Computed values

formula  symmetry  theory  remark  alloy formation enthalpy from the Imma parent compounds GeSi2N4 and ZrSi2N4 [meV/atom]
ZrGeSi4N8  No. 12  DFT-PBEsol  doubtful: the cell and its end members may not have kept one structure  35.11